[PBEsol] In5Ga2P5As2 in R3m: elastic tensor component C44 = 29.67 GPa, Hill-averaged Poisson ratio = 0.282, empirically predicted hardness HV = 5.113 GPa, polycrystalline longitudinal elastic wave velocity vl = 4.772 km/s, shear sound speed (polycrystalline) = 2.627 km/s, θD^el = 299.7 K
[PET-OMat-S (machine-learned potential)] AlAuLaSi₂ in I4mm: elastic tensor component C44 = 44.49 GPa, Hill-averaged Poisson ratio = 0.342, polycrystalline longitudinal elastic wave velocity vl = 4.398 km/s, shear sound speed (polycrystalline) = 2.156 km/s, θD^el = 265.2 K
[PET-OMat-S (machine-learned potential)] Sr4MgTe5 in I4/mmm: elastic tensor component C44 = 15.43 GPa, Hill-averaged Poisson ratio = 0.245, polycrystalline longitudinal elastic wave velocity vl = 3.597 km/s, shear sound speed (polycrystalline) = 2.090 km/s, θD^el = 209.0 K
[PET-OMAD-S (machine-learned potential)] Ag₂S₂Sr in P-3m1: elastic tensor component C44 = 22.20 GPa, Hill-averaged Poisson ratio = 0.328, polycrystalline longitudinal elastic wave velocity vl = 4.090 km/s, shear sound speed (polycrystalline) = 2.070 km/s, θD^el = 249.4 K
[PBEsol] HfN₂Nb in P6₃/mmc: elastic tensor component C44 = 131.3 GPa, Hill-averaged Poisson ratio = 0.297, polycrystalline longitudinal elastic wave velocity vl = 6.597 km/s, shear sound speed (polycrystalline) = 3.543 km/s, θD^el = 530.9 K
[PET-OMat-S (machine-learned potential)] SSe₄Zn₅ in I-4: elastic tensor component C44 = 39.20 GPa, Hill-averaged Poisson ratio = 0.288, polycrystalline longitudinal elastic wave velocity vl = 4.442 km/s, shear sound speed (polycrystalline) = 2.425 km/s, θD^el = 283.6 K
[PET-OMat-S (machine-learned potential)] Ag₃IrSc₄ in P4/mmm: elastic tensor component C44 = 52.55 GPa, Hill-averaged Poisson ratio = 0.339, polycrystalline longitudinal elastic wave velocity vl = 4.302 km/s, shear sound speed (polycrystalline) = 2.124 km/s, θD^el = 264.4 K
[PET-OMAD-S (machine-learned potential)] Nb2MoAu in P4/mmm: elastic tensor component C44 = 68.26 GPa, Hill-averaged Poisson ratio = 0.357, polycrystalline longitudinal elastic wave velocity vl = 4.874 km/s, shear sound speed (polycrystalline) = 2.299 km/s, θD^el = 300.6 K
[rigid-ion Morse (force field)] BaLi₂O₄Ti in I-42m: elastic tensor component C44 = 21.35 GPa, Hill-averaged Poisson ratio = 0.321, polycrystalline longitudinal elastic wave velocity vl = 5.242 km/s, shear sound speed (polycrystalline) = 2.691 km/s, θD^el = 377.8 K
[PET-MAD-S 1.6 (machine-learned potential)] Ge7S2SeTe4 in R3m (remark: doubtful: the cell is unstable against strain in DFT): elastic tensor component C44 = 31.45 GPa, Hill-averaged Poisson ratio = 0.213, polycrystalline longitudinal elastic wave velocity vl = 3.300 km/s, shear sound speed (polycrystalline) = 1.994 km/s, θD^el = 223.3 K
[PET-OMat-S (machine-learned potential)] PdRu₇Si₄ in I-42m: elastic tensor component C44 = 24.09 GPa, Hill-averaged Poisson ratio = 0.411, polycrystalline longitudinal elastic wave velocity vl = 5.538 km/s, shear sound speed (polycrystalline) = 2.155 km/s, θD^el = 295.3 K
[PET-MAD-S 1.6 (machine-learned potential)] In₂NV₂ in R-3m: elastic tensor component C44 = 62.70 GPa, Hill-averaged Poisson ratio = 0.287, polycrystalline longitudinal elastic wave velocity vl = 4.961 km/s, shear sound speed (polycrystalline) = 2.709 km/s, θD^el = 360.5 K
[HISS] AlLa₂Te in P4/mmm: elastic tensor component C44 = 16.83 GPa
[PBEsol] RbBaHgBi in F-43m: elastic tensor component C44 = 17.09 GPa, Hill-averaged Poisson ratio = 0.246, polycrystalline longitudinal elastic wave velocity vl = 2.430 km/s, shear sound speed (polycrystalline) = 1.410 km/s, θD^el = 139.8 K
[PET-OMAD-S (machine-learned potential)] C₂MoN₂Ti₃ in P4mm: elastic tensor component C44 = 119.9 GPa, Hill-averaged Poisson ratio = 0.257, polycrystalline longitudinal elastic wave velocity vl = 8.709 km/s, shear sound speed (polycrystalline) = 4.981 km/s, θD^el = 773.2 K
[PET-OMat-S (machine-learned potential)] CaHfNi₂ in P4/mmm: elastic tensor component C44 = 27.78 GPa, Hill-averaged Poisson ratio = 0.290, polycrystalline longitudinal elastic wave velocity vl = 3.934 km/s, shear sound speed (polycrystalline) = 2.138 km/s, θD^el = 270.6 K